Formula & Space group & System & Functional & Remark & Weakest principal silicon-29 hyperfine coupling [MHz] & Intermediate-magnitude principal value of the ²⁹Si hyperfine tensor [MHz] & ²⁹Si principal hyperfine coupling constant of largest magnitude [MHz] \\
\hline
β-SiC & - & O-vacancy pair (O$_\text{C}$–V$_\text{Si}$), 3C polytype, charge -1, spin 1/2, about Cs symmetry, nucleus: Si with 4 C at 1.83 to 1.91 Å, 1.83 Å from the atom with the most spin, mean of 2 alike & DFT-HSE06 & the isotropic part lacks core polarization & 28.8 & 30.1 & 32.4 \\
β-Si$_{3}$N$_{4}$ & - & Pt on the Si site (Pt$_\text{Si}$), charge -1, spin 1/2, about C1 symmetry, nucleus: Si with 4 N at 1.65 to 1.75 Å, 3.09 Å from the atom with the most spin & DFT-HSE06 & the isotropic part lacks core polarization & -4.46 & -4.67 & -6.70 \\
diamond cubic Si & - & Rh interstitial (Rh$_\text{i}$), charge 0, spin 1/2, about C2v symmetry, nucleus: Si with 4 Si at 2.35 to 2.36 Å, 4.44 Å from the atom with the most spin, mean of 4 alike & DFT-HSE06 & sensitive to the k-mesh; the isotropic part lacks core polarization & -10.6 & -11.2 & -16.3 \\
α-quartz SiO2 & P3221 & Ge on Si's site next to interstitial O, charge +1, spin 1/2, about C1 symmetry, nucleus: Si with 4 O at 1.60 to 1.63 Å, 4.71 Å from the atom with the most spin & DFT-HSE06 & the isotropic part lacks core polarization & -0.05 & -0.21 & -0.99 \\
wurtzite AlN & P6$_{3}$mc & Si on the N site (Si$_\text{N}$), charge 0, spin 1/2, about C1 symmetry, nucleus: Si with 4 Al at 2.22 to 2.27 Å, part of the defect and with the most spin & DFT-HSE06 & the isotropic part lacks core polarization & 73.7 & 75.0 & -141 \\
InGaZnO$_{4}$ & P2/m & Si-vacancy pair (Si$_\text{Ga}$–V$_\text{Zn}$), Ga and Zn ordered in rows, charge 0, spin 1/2, about C1 symmetry, nucleus: Si with 4 O at 1.62 to 1.68 Å, part of the defect, 5.26 Å from the atom with the most spin & DFT-HSE06 & this charge is never the stable one; the isotropic part lacks core polarization & 0.13 & 0.16 & -0.20 \\
Si$_{2}$N$_{2}$O & Cmc2$_{1}$ & B-H pair (B$_\text{Si}$–H$_\text{i}$), charge -1, spin 1/2, about C1 symmetry, nucleus: Si with 1 O at 1.64 Å and 3 N at 1.71 to 1.74 Å, 2.82 Å from the atom with the most spin & DFT-HSE06 & this charge is never the stable one; the isotropic part lacks core polarization & -1.65 & -1.73 & -3.14 \\
zinc blende Si$_{0.5}$Ge$_{0.5}$ & - & vacancy on the Si sublattice (V$_\text{Si}$), an ordered alloy, charge -3, spin 1/2, about C2v symmetry, nucleus: Si with 4 Ge at 2.40 Å, 6.23 Å from the atom with the most spin, mean of 4 alike & DFT-HSE06 & the isotropic part lacks core polarization & -5.63 & -5.93 & -8.72 \\
beta-Ga$_{2}$O$_{3}$ & C2/m & Si-vacancy pair (Si$_\text{Ga}$–V$_\text{Ga}$), charge -1, spin 1/2, on the Ga site with 4 O at a mean 1.84 Å and the Ga site with 4 O at a mean 1.84 Å, about Cs symmetry, nucleus: Si with 6 O at 1.74 to 1.86 Å, part of the defect, 3.82 Å from the atom with the most spin & DFT-HSE06 & this charge is never the stable one; the isotropic part lacks core polarization & 0.24 & 1.07 & 1.10 \\
monoclinic HfO2 & P21/c & Si on Hf's site next to interstitial O, charge -1, spin 1/2, about C1 symmetry, nucleus: Si with 4 O at 1.63 to 1.66 Å, part of the defect, 3.09 Å from the atom with the most spin & DFT-HSE06 & this charge is never the stable one; the isotropic part lacks core polarization & 2.25 & 8.32 & 10.1 \\